Computed values

NiSi5P3 [F222] / r²SCAN / computed bandgap: 0.00 eV